NbN (Fm-3m, #225), under [111] uniaxial tensile stress
functional: r2SCAN
remark: in r2SCAN the structure is unstable, or nearly so, even before it's strained
shortest Nb–N bond length at peak stress among bonds present in the unstrained crystal: 2.54 Å
d_max(Nb–N) at peak stress over pairs that are neighbors at zero strain: 2.54 Å